Calculated properties

BaFeCoGe₂ in P4/nmm by r²SCAN -> largest local moment 2.68 μ_B, magnetisation μ0M 0.00 T, spin polarization ratio at the Fermi energy (absolute value) 0.0 %, energy change from FM to the most stable non-FM ordering -35 meV per magnetic atom
YSb₃F₁₂ in R3m by HSE06 -> calculated minimum vertical gap between the valence and conduction bands 6.71 eV
Cs₂HBr in R-3m by HSE06 -> calculated minimum vertical gap between the valence and conduction bands 4.21 eV
La₃NbSb₅ in P6₃/mcm by r2SCAN+rVV10 -> volume per atom 28 Å^3/atom
NaLi₂AlF₆ in R3 by r²SCAN -> calculated minimum vertical gap between the valence and conduction bands 8.86 eV
LiAlCr₂N₄ in Pnnm by r²SCAN -> shear modulus μ 224 GPa, E-modulus 529 GPa
KTlMnCl₆ in R3 by r2SCAN+U -> heat of formation -1.4 eV atom⁻¹
WF₄ in Fmmm by r2SCAN+U -> volume per atom 13 Å^3/atom
Ba(OH)₂·H₂O in Cmc2₁ by r2SCAN+rVV10 -> calculated E_gap 5.2 eV
Ba2SiS4 in Pnma by r²SCAN -> ε_elec from r2SCAN 4.78
CoNi₅Ir in Cmcm by r²SCAN -> ρ_calc 11.52 g/cm³, energy above the convex hull of competing phases 41 meV/atom, atomization energy per atom 4.99 eV atom⁻¹, total density of states (TDOS) at EF 1.07 per eV per atom
NaSr₂GdTe₄ in Cmmm by r²SCAN -> volume per atom 35 Å^3/atom
CeRhBi in Pnma by GGA-PBE -> volume per atom 25 Å^3/atom
FeO in I-4m2 by r2SCAN+rVV10 -> net magnetic moment μ 0.0 μB per atom
KBiTe2 in R-3m by r2SCAN+rVV10 -> bulk elastic modulus 30 GPa
InO(OH) in P2₁3 by r2SCAN+rVV10 -> ρ_calc 6.50 g/cm³, energy above the convex hull of competing phases 29 meV/atom, atomization energy per atom 4.27 eV atom⁻¹; vs experiment: InO(OH) (Pmn21): density = 6.25 g/cm³ (X-ray density)
BaCuSF in Cmcm by r²SCAN -> energy above the convex hull of competing phases 12 meV/atom
Rb₂Cu₂TiSe₄ in P222 by r²SCAN -> ρ_calc 4.75 g/cm³, energy above the convex hull of competing phases 27 meV/atom, atomization energy per atom 3.77 eV atom⁻¹
NbMo₂O₆ in P4₂/mnm by r²SCAN -> largest local moment 0.86 μ_B, magnetisation μ0M 0.00 T, spin polarization ratio at the Fermi energy (absolute value) 0.0 %
BiBO₃ in P2₁ by HSE06 -> calculated minimum vertical gap between the valence and conduction bands 4.35 eV
Cu₂Mg₂Se₂S in P-3m1, spin polarization neglected by HSEsol -> calculated minimum vertical gap between the valence and conduction bands 1.74 eV, ρ_calc 4.95 g/cm³
Cr₂IrN in P-6m2 by r²SCAN -> ρ_calc 11.51 g/cm³, atomization energy per atom 5.19 eV atom⁻¹, total density of states (TDOS) at EF 0.71 per eV per atom
Sr₂TaMoO₆ in I4/m by r2SCAN+U -> volume per atom 13 Å^3/atom
MgZrN₂ in P3m1 by r²SCAN -> volume per atom 13 Å^3/atom